C₂TaZr (100) surface [P4/nmm], 8.0 Å film by r²SCAN → average DOS within approximately ±0.2 eV of the Fermi level 0.284 states/eV per atom
AlCa₃Na₃P₄ [P6₃mc], Sb substituting for P (4-fold site), 1 in 16 by LDA (remark: doubtful: it includes the strain energy of another functional's geometry) → substitutional energy 0.42 eV
hexagonal WO3 [P6/mmm], Hf substituting for W, 16.7% Hf by SOGGA (remark: doubtful: the moment doesn't fit the electron count, so bands are partly filled on this k-mesh) → total spin magnetic moment of the cell 0.835 Bohr magnetons, maximum site-projected spin moment 0.081 Bohr magnetons
GeIrZn₂ [P6₃/mmc] by HSE (remark: doubtful: it includes the strain energy of another functional's geometry) → ΔE_f -0.35 eV per atom
Ga2AsSb [Pmn21], (100) surface, 4.2 Å film by HSE → calculated VBM–CBM gap 1.82 eV; vs experiment: bulk GaAs0.5Sb0.5 (alloy, F-43m): band gap 0.81 eV
Y2Au4ZnGa3 [C222], Ni substituting for Au (site 2 of 3), 1 in 12 by optPBE-vdW (remark: doubtful: it includes the strain energy of another functional's geometry) → substitutional energy -0.01 eV
Cs4OBr2 [I4/mmm] by HSE → ΔE_f -1.52 eV per atom
I₆KScTl₂ [R3], Te substituting for I (site 1 of 2), 1 in 18 by r²SCAN → substitutional energy 2.00 eV
Sc4Cr2MnReC2Si4 [P1] by GGA-PBEsol → ΔE_f -0.63 eV per atom
Ag₂Au₃Bi₃ [P6₃/mcm], neutral Au-on-Ag antisite defect, 32-atom cell, from the pure elements by MACE-MPA-0 (machine-learned potential) → defect formation enthalpy ΔH_f 0.03 eV
GeLa₂Zn [Fm3̄m], Ca substituting for La, 1 in 16 by HSE → substitutional energy 0.31 eV
B₂Ca₃Pd₉Sn [P3̄m1], Na substituting for Ca (12-fold site), 1 in 6 by r²SCAN → average DOS within approximately ±0.4 eV of the Fermi level 0.321 states/eV per atom